| crystal | symmetry | theory | result |
|---|---|---|---|
| Ti8InBi2 | C2/m | r²SCAN | log moment slope with log volume 1.64; hydrostatic bulk modulus 97.7 GPa |
| Cs7Au5H2 | #71 | r²SCAN | mean interband ε2 from 800 to 2500 nm 5.8 |
| Hf2Ni3CuIn2 | #156 | r²SCAN | plasma frequency 3.65 eV; rms Fermi velocity 4.48 ×10⁵ m/s; resistivity times mean free path 17.8 ×10⁻¹⁶ Ω m²; lowest plasma frequency 2.20 eV; highest plasma frequency 4.19 eV; resistivity times mean free path along best axis 13.9 ×10⁻¹⁶ Ω m² |
| La2AlP3 | #15 | r²SCAN | electron density of states mass 1.1 m_e; effective density of conduction states at 300 K 2.9e+19 per cm³; distance to the next conduction band 0.00 eV; hole mass 0.57 m_e; hole density of states mass 0.68 m_e; effective density of valence states at 300 K 1.4e+19 per cm³ |